DFT results

PBEsol gives Fe₂Co₃PdNi₂ (space group Cmmm, #65) a density of states N(E) averaged over approximately E_F ± 0.2 eV of 0.831 states/eV per atom, a near-E_F spin polarization of -60.20 %, a maximum site-projected spin moment of 2.724 μB, a MCA energy (positive for easy-axis anisotropy) of 0.011 meV per atom, a magnetocrystalline anisotropy energy density (positive for an easy axis) of 0.151 MJ/m³ and an orbital contribution to the magnetic moment of the most magnetic element of 0.054 μB.

r2SCAN predicts that Ca₂V₂N₃ (space group C2/m, #12) (fixed Ca₂Fe₂N₃ cell) has a density of states N(E) averaged over approximately E_F ± 0.2 eV of 0.312 states/eV per atom.

r2SCAN predicts that WMoN2 (space group P-6m2) (on the lattice of NbMoN2) has a density of states N(E) averaged over approximately E_F ± 0.2 eV of 0.536 states/eV per atom, a Fermi velocity averaged over the Fermi surface of 6.054 10⁵ m/s, a Voigt–Reuss–Hill shear modulus of 145.1 GPa, an E_VRH of 379.6 GPa, an elastic constant C44 of 91.19 GPa and a ν_H of 0.308.

PBEsol gives Nb₅Ir₄Pd (space group P4/mmm, #123) (uniaxially strained by +2% along [001], zero transverse strain) a density of states N(E) averaged over approximately E_F ± 0.2 eV of 0.850 states/eV per atom, a strain energy of 7.684 meV per atom and an axial stress under uniaxial loading (tensile positive) of 8.402 GPa.

HSE06 gives MoPt₃ (space group P6₃/mmc, #194) (fixed MoNi₃ cell) a density of states N(E) averaged over approximately E_F ± 0.2 eV of 0.422 states/eV per atom.

BEEF-vdW gives Co₂Sn₃ (space group P6₃/mmc, #194) a density of states N(E) averaged over approximately E_F ± 0.2 eV of 0.748 states/eV per atom.

r2SCAN gives Ti7InN2 (space group Fm-3m) a density of states N(E) averaged over approximately E_F ± 0.2 eV of 1.039 states/eV per atom, a Voigt–Reuss–Hill shear modulus of 67.20 GPa, an E_VRH of 177.9 GPa, an elastic constant C11 of 253.9 GPa, an elastic constant C12 of 125.7 GPa and an elastic constant C44 of 69.35 GPa.

PBEsol gives ZnSc₂O (space group R3̄m, #166) a density of states N(E) averaged over approximately E_F ± 0.2 eV of 0.613 states/eV per atom, a Fermi velocity averaged over the Fermi surface of 3.141 10⁵ m/s, a Voigt–Reuss–Hill shear modulus of 62.10 GPa, an E_VRH of 156.4 GPa, an elastic constant C11 of 208.3 GPa and an elastic constant C12 of 53.37 GPa.

PBEsol gives Ca₂Au₃As₄ (space group P4mm, #99) a density of states N(E) averaged over approximately E_F ± 0.2 eV of 0.434 states/eV per atom.

HSE03 gives Pd₈Cu (space group I4/mmm, #139) a density of states N(E) averaged over approximately E_F ± 0.2 eV of 1.039 states/eV per atom.

r2SCAN+SOC gives La₂Zn₅Sn₃ (space group P4̄m2, #115) a density of states N(E) averaged over approximately E_F ± 0.2 eV of 0.219 states/eV per atom.

PBEsol predicts that Ca2Fe2Pb2C (space group C2/m) (-4.5% biaxial strain in the (001) plane) has a density of states N(E) averaged over approximately E_F ± 0.2 eV of 0.640 states/eV per atom, a strain energy of 24.47 meV per atom and an average in-plane normal stress (+ tensile, − compressive) of -4.078 GPa.

rMS-RPBEl predicts that Mn₂V₂Cr₃Ru (space group Pmmm, #47) (remark: doubtful) has a density of states N(E) averaged over approximately E_F ± 0.2 eV of 0.432 states/eV per atom, a near-E_F spin polarization of 61.65 % and a maximum site-projected spin moment of 3.246 μB.

rMS-RPBEl predicts that Ti₅In₂ (space group C2/m, #12) (uniaxial strain ∥ [001]: -1%) has a density of states N(E) averaged over approximately E_F ± 0.2 eV of 0.959 states/eV per atom.

LDA+SOC gives UGeTe (space group I4/mmm, #139) a density of states N(E) averaged over approximately E_F ± 0.2 eV of 1.891 states/eV per atom, a maximum site-projected spin moment of 1.128 μB and a largest absolute orbital contribution to an atom's magnetic moment of 1.989 μB. Measurements on UGeTe (I4/mmm) find an ordered moment of 1.5 μB (UGeTe type, for U).

PBEsol gives Hf₃ScP₄ (space group P3m1, #156) a density of states N(E) averaged over approximately E_F ± 0.2 eV of 0.317 states/eV per atom.

HSE06 predicts that HfTaS₃Te (space group P3m1, #156) (remark: doubtful) has a density of states N(E) averaged over approximately E_F ± 0.2 eV of 0.336 states/eV per atom.

r2SCAN+rVV10 predicts that Pd₆SbTe₂ (space group I4mm, #107) (biaxial ε_∥ = -1%, (001) plane) has a density of states N(E) averaged over approximately E_F ± 0.2 eV of 0.557 states/eV per atom, a strain energy of 1.788 meV per atom and an average in-plane normal stress (+ tensile, − compressive) of -1.055 GPa.

LDA+U gives MgVF₆ (space group Fm3̄m, #225) a density of states N(E) averaged over approximately E_F ± 0.2 eV of 0.857 states/eV per atom, a near-E_F spin polarization of 100 % and a maximum site-projected spin moment of 1.079 μB.

r2SCAN predicts that GdCoC₂ (space group Cc, #9) has a density of states N(E) averaged over approximately E_F ± 0.2 eV of 0.256 states/eV per atom, a near-E_F spin polarization of 33.70 %, a Voigt–Reuss–Hill shear modulus of 91.46 GPa, an E_VRH of 234.3 GPa, a maximum site-projected spin moment of 6.968 μB and a ν_H of 0.281.

PBEsol+SOC gives GdCuIn (space group P-62m) a density of states N(E) averaged over approximately E_F ± 0.2 eV of 0.560 states/eV per atom, a maximum site-projected spin moment of 6.783 μB and a largest absolute orbital contribution to an atom's magnetic moment of 0.057 μB.

PBEsol gives Mn₂MoN (space group R3m, #160) (biaxial ε_∥ = +2%, (112̄0) plane) a density of states N(E) averaged over approximately E_F ± 0.2 eV of 1.041 states/eV per atom, a Fermi velocity averaged over the Fermi surface of 2.570 10⁵ m/s, a near-E_F spin polarization of -13.63 %, a maximum site-projected spin moment of 1.212 μB, a strain energy of 10.96 meV per atom and an average in-plane normal stress (+ tensile, − compressive) of 8.097 GPa.

v2-sregTM gives Np (space group P4/nmm, #129) (under biaxial strain of +3% in the (001) plane, other dimensions fixed) a density of states N(E) averaged over approximately E_F ± 0.2 eV of 2.512 states/eV per atom.

PBEsol predicts that WCo3 (space group P4/mmm) (remark: doubtful) has a density of states N(E) averaged over approximately E_F ± 0.2 eV of 0.991 states/eV per atom.